Within r2SCAN meta-GGA, interfacial Ru replacing Ni in the CSL-matched interface of bcc Ta(110) with NiAl(110) (interfacial solute density of one atom per 0.70 nm², 2:3 surface cells in coincidence at 0°, tantalum layer strained by 0.1% and 0.1%) (remark: not checked against measurements; an idealized interface, with no sites tried inside the Ta; the conductor would break within itself first) is found to have a free-surface segregation energy from a substitutional site in bulk NiAl (negative if bound) (solute on the NiAl fracture surface) of 0.05 eV.